yttrium gold tin sulfide YAuSnS$_3$ (Cmcm, No. 63), +1.5% biaxial strain in the (001) plane
functional: PET-MAD-S 1.6+D3(BJ) (machine-learned potential)
volume per atom: 24.4 A^3/atom

Zr-Co-Ni compound Zr$_2$CoNi (Amm2, No. 38)
functional: PBEsol
volume per atom: 15.9 A^3/atom